Simulation summary

V5GaAl2 in I4/mmm | BEEF-vdW (remark: doubtful: it includes the strain energy of another functional's geometry) | E_f -0.18 eV per atom